Calculated properties

[r²SCAN] W segregated at the Σ5 (310)[001] symmetric tilt grain boundary in fcc Cu, solute coverage of one atom per 0.81 nm² (remark: only its sign was checked against measurements): Rice-Wang change in work of separation per solute atom, solute at its most stable site on either fracture surface (negative if embrittling) = 0.32 eV, ΔW_sep per unit area with the solute on its preferred fracture surface, at the most stable site = 0.06 J/m^2